Computed values

| Compound | Symmetry | System | Functional | Remark | Result |
|---|---|---|---|---|---|
| orthorhombic cadmium zinc selenide CdZn3Se4 (001) surface | Amm2 | outermost layer half a plane of CdZn, subsurface 2 Se, from the bulk band edges | HSE | - | ionization energy 5.81 eV |
| monoclinic mercury(II) hydroxide nitrate | P21/c | Li(i), reservoirs: phases into which the host would decompose | r2SCAN+rVV10 with HSE06 band edges | further charges may be stable | energy of defect formation with the Fermi level at the gap centre 0.83 eV |
| orthorhombic tungstyl chloride | Pmc21 | F(O), on the 2a site, fractional coordinates 0, 0.49, 0.48 | r2SCAN+rVV10 with HSE06 band edges | further charges may be stable; Its formation energy is below zero at every Fermi level, so either the crystal takes up this defect in bulk, or a competing phase that would limit it isn't listed | (0/+1) level relative to the valence band maximum 2.25 eV; (0/+1) level's depth below the conduction band minimum 0.95 eV |
| orthorhombic erbium copper oxide Er2Cu2O5 (100) surface | Pna21 | outermost layer half a plane of O, subsurface Cu, Er, half a plane of O, O, 2 O, Er, Cu, Cu, Er, 2 O, O, 2 O, Er, Cu, Cu, Er, 2 O, O, 2 O, Er, Cu, Cu, Er, 2 O and O | r²SCAN | - | surface energy γ 1.34 J/m2 |
| tetragonal barium vanadium oxide Ba3VO5 (101) surface | I4/mcm | outermost layer half a plane of O, subsurface O and Ba | r2SCAN+U | - | average surface formation energy 0.64 J/m2; position of filled surface states above the valence band edge 0.21 eV; mean surface stress (f_xx + f_yy)/2 (tension positive) 0.1 N/m |
| monoclinic barium tin oxide Ba2Sn3O8 | C2/m | O(i), defect formation energy minimized over growth conditions | r2SCAN with HSE06 band edges | - | energy of defect formation with the Fermi level at the gap centre 1.91 eV |
| D022 VAl3 | I4/mmm | (112) surface, ending in VAl3 over VAl3 | r²SCAN | - | surface energy γ 1.71 J/m2 |
| orthorhombic tantalum palladium selenide Ta2Pd3Se8 | Pbam | Pd(i) | r2SCAN with HSE06 band edges | further charges may be stable | (0/+1) level relative to the valence band maximum 0.21 eV; (0/+1) level's depth below the conduction band minimum 1.02 eV |
| rhombohedral MgZnSeS | R3m | Cr(Mg) | r2SCAN with HSE06 band edges | - | no. of unpaired e⁻ (charge +1) 3; no. of unpaired e⁻ (charge 0) 4; no. of unpaired e⁻ (charge -1) 5 |
| orthorhombic cesium telluride Cs2Te2 | Pbam | Br(Te), defect formation energy minimized over growth conditions | r2SCAN+rVV10 with HSE06 band edges | - | energy of defect formation with the Fermi level at the gap centre 0.85 eV |
| orthorhombic intermetallic Ca3Au (100) surface | Pnma | outermost layer 2 Ca, subsurface Au | r²SCAN | - | mean of the two principal surface stresses (tension positive) 0.6 N/m |
| orthorhombic hafnium(IV) oxide | Pca21 | Si(Hf)-F(O) pair | HSE | some electrons of F_O–Si_Hf(-2) may be the host's own | E_bind for (F(O)-Si(Hf))[-2] formed from F(O)[0] + Si(Hf)[-2] (isolated defects minus complex) 1.10 eV |
| fergusonite lanthanum orthoniobate | - | neutral V(La), lanthanum-rich environment | r²SCAN | - | unrelaxed defect formation energy 16.86 eV; change in total magnetization 1 μ_B |
| orthorhombic silicon monotelluride (010) surface | Cmc21 | outermost layer Te, subsurface Si, from the bulk band edges | HSE | - | ionization energy 4.90 eV |
| zinc monoxide | - | Sn(Zn)-S(O) pair | HSE | - | E_bind for Fermi level in the middle of the gap (isolated defects minus complex) 0.06 eV; E_bind for Fermi level at the conduction band minimum (isolated defects minus complex) -0.13 eV; E_bind for neutral pair from neutral constituents (isolated defects minus complex) -0.13 eV |
| Zr8ON2 | C2/m | (110) surface, ending in Zr over Zr and Zr | r²SCAN | - | workfunction 3.21 eV |
| CaGa2Se4 | I422 | interstitial Se | r2SCAN+rVV10 with HSE06 band edges | - | no. of unpaired e⁻ (charge +2) 0.00; no. of unpaired e⁻ (charge +1) 1; no. of unpaired e⁻ (charge 0) 0.00; no. of unpaired e⁻ (charge -1) 1; no. of unpaired e⁻ (charge -2) 0.00 |
| orthorhombic ScSbTe3 (001) surface | Pnma | outermost layer Te, subsurface Sb, from the bulk band edges | r2SCAN+rVV10 | - | conduction band minimum below the vacuum level 4.25 eV |
| orthorhombic BaTeS3 | Pnma | P(S), Wyckoff 8d, x = 0.12, y = 0.51, z = 0.84 | HSE | - | (-1/0) level relative to the valence band maximum 1.31 eV; (-1/0) level's depth below the conduction band minimum 1.37 eV |
| Ti2IBrCl2 | Pmn21 | - | r2SCAN+U+rVV10 | - | net magnetization 0.00 μ_B/atom |
| orthorhombic hafnium zirconate | Cmmm | H(i) | HSE | further charges may be stable | (-1/+1) level relative to the valence band maximum 4.11 eV; (-1/+1) level's depth below the conduction band minimum 1.19 eV |
| rhombohedral rubidium dysprosium sulfide RbDyS2 | R-3m | V(Dy) | r2SCAN+rVV10 with HSE06 band edges | further charges may be stable | number of unpaired spins in the +3 charge state (4f electrons not counted) 0.00; number of unpaired spins in the +1 charge state (4f electrons not counted) 0.00; number of unpaired spins in the -2 charge state (4f electrons not counted) 1; number of unpaired spins in the -3 charge state (4f electrons not counted) 0.00 |
| triclinic silver bismuth fluoride Ag6BiF12 (001) surface | P-1 | outermost layer Ag, subsurface F and AgF, from the bulk band edges | r²SCAN | - | ionization energy 6.60 eV |
| triclinic FeSi4As4 | P1 | Se(As), on the 1a site, fractional coordinates 0.16, 0.02, 0.31 | r2SCAN with HSE06 band edges | - | (0/+1) level relative to the valence band maximum 1.71 eV; (0/+1) level's depth below the conduction band minimum 0.03 eV |
| orthorhombic intermetallic Mg5TiZn6 (100) surface | Cmmm | outermost layer Mg5TiZn6, subsurface Mg5TiZn6 | r²SCAN | - | outward shift δz of outer Ti atoms with respect to mid-slab -0.26 angstrom |
| orthorhombic barium metatitanate | C2221 | V(Ti), 8c site (0.02, 0.33, 0.85), most favorable growth conditions for this defect | r2SCAN with HSE06 band edges | further charges may be stable | E_form at the VBM (q = +2) 2.61 eV; E_form at the VBM (q = +1) 3.16 eV; E_form at the VBM (q = 0) 3.98 eV; E_form at the VBM (q = -1) 5.16 eV; E_form at the VBM (q = -2) 6.14 eV; E_form at the VBM (q = -4) 8.28 eV |
| CrVO4-type indium orthophosphate | - | Sn(In) | r2SCAN with HSE06 band edges | - | no. of unpaired e⁻ (charge +1) 0.00; no. of unpaired e⁻ (charge 0) 1; no. of unpaired e⁻ (charge -1) 0.00 |
| orthorhombic thallous formate | Pnna | small hole polaron | r²SCAN | - | self-trapping energy 0.57 eV; trap level above the valence band edge 1.88 eV; lattice deformation energy 1.31 eV; barrier height for site-to-site hopping 0.30 eV |
| cubic indium gallium phosphide In3GaP4 (110) surface | P-43m | outermost layer P, subsurface 2 In and, on the other side, outermost layer InGaP2, subsurface P | r²SCAN | - | average surface formation energy 0.73 J/m2; mean surface stress (f_xx + f_yy)/2 (tension positive) 0.4 N/m |
| tetragonal Ga2SbP (101) surface | I-42d | outermost layer Ga, subsurface P, from the bulk band edges | HSE | - | conduction band minimum below the vacuum level 3.87 eV |
| orthorhombic barium zinc gallium silicide BaZnGa2Si (101) surface | Imm2 | outermost layer Ba, subsurface Ga | r²SCAN | - | workfunction 1.91 eV |
| YAl7N8 | Cm | neutral Y vacancy, Y-rich | r²SCAN | - | unrelaxed defect formation energy 8.22 eV; change in total magnetization 3 μ_B |